Ta2Au (Fmmm, no. 69) by HSE06 (remark: doubtful: it includes the strain energy of another functional's geometry) → heat of formation -0.1 eV per atom
δ-SrSiO3 by PBEsol → heat of formation -3.1 eV per atom [expt.: SrSiO3 (C2/c): formation enthalpy = -371.2 kcal/mol (single crystal, 298 K)]
BaAg2GeSeS3 (Cm, no. 8) by revTPSS (remark: doubtful: it includes the strain energy of another functional's geometry) → heat of formation -0.7 eV per atom
Zn2CdIn3P3Se3 (Cm, no. 8) by PET-MAD-S 1.6 (machine-learned potential) → heat of formation -0.6 eV per atom
Sr3PbCu2O4F4 (Amm2) by r2SCAN → heat of formation -2.6 eV per atom
La2HfZrPt2 (Ibam) by PBEsol → heat of formation -0.8 eV per atom
Ag2Cu3 (R-3m) by r²SCAN+D4 → heat of formation 0.1 eV per atom
Ag5Cu2 (I4/mmm, no. 139) by r²SCAN+SOC (remark: doubtful: it includes the strain energy of another functional's geometry) → heat of formation 0.0 eV per atom
Y8Ge5Sn (I-4) by PBEsol → heat of formation -0.9 eV per atom
HfTi2Ga2 (P4/mbm, no. 127) by OFR2 (remark: doubtful: it includes the strain energy of another functional's geometry) → heat of formation -0.4 eV per atom
HfSn3S5Se3 (Pm, no. 6), atomically thin sheet, 1L by PET-MAD-S 1.6+D3(BJ) (machine-learned potential) → heat of formation -0.7 eV per atom
TaAt4 (C2/m) by r²SCAN+D3(BJ) → heat of formation -0.6 eV per atom
Cs2MgCdSbAs (I212121, no. 24) by PBEsol → heat of formation -0.5 eV per atom
Al3GaNPAs2 (Cm, no. 8) by r2SCAN → heat of formation -0.7 eV per atom
TaGeSb (P4/nmm, no. 129) by LDA (remark: doubtful: it includes the strain energy of another functional's geometry) → heat of formation -0.3 eV per atom
SrRhGa (P4/nmm, no. 129) by HSE06 (remark: doubtful: it includes the strain energy of another functional's geometry) → heat of formation -0.8 eV per atom
La4YGa5 (P4/mmm) by PET-OMat-S (machine-learned potential) → heat of formation -0.6 eV per atom
Cr4N (Fdd2, no. 43) by HSE06 (remark: doubtful: it includes the strain energy of another functional's geometry) → heat of formation 0.8 eV per atom
Cs4Na4Tl4Bi3Sb (R3m, no. 160) by r2SCAN → heat of formation -0.4 eV per atom
HfSn2PtSe8 (Cm), sheet, 1 layer by PET-OMAD-S+D3(BJ) (machine-learned potential) → heat of formation -0.4 eV per atom
Mg4Pt3 (R-3m, no. 166) by r2SCAN → heat of formation -0.8 eV per atom
Nb6SnWS16 (Pm, no. 6) by MS-PBEl (remark: doubtful: it includes the strain energy of another functional's geometry) → heat of formation -0.8 eV per atom
Mg3CdS3Se (Pmmm, no. 47) by MACE-MPA-0 (machine-learned potential) → heat of formation -1.1 eV per atom
IrSbTe (P213, no. 198) by HSE06 → heat of formation -0.6 eV per atom
MgRuCoGe (F-43m, no. 216) by SevenNet-l3i5 (machine-learned potential) → heat of formation -0.2 eV per atom
K4Ca4As3P (I4mm, no. 107) by PBEsol → heat of formation -0.8 eV per atom
Bi2Ge3O9 (P63/m, no. 176) by r²SCAN+rVV10 → heat of formation -1.7 eV per atom
Sr2Ag2PBi (P3m1, no. 156) by r2SCAN (remark: doubtful: it includes the strain energy of another functional's geometry) → heat of formation -0.7 eV per atom
Sr2CdO3 (Immm, no. 71) by MACE-MPA-0 (machine-learned potential) → heat of formation -2.3 eV per atom
Ag2GeS3 (P21/c) by PBEsol → heat of formation -0.2 eV per atom [expt.: Ag2GeS3 (Cmc21): formation enthalpy = -198 kJ/mol (298 K, EMF)]
Mo2Ru4CuAl (R-3m, no. 166) by r2SCAN → heat of formation -0.2 eV per atom
MgY2F8 (C2/m, no. 12) by PBEsol → heat of formation -4.0 eV per atom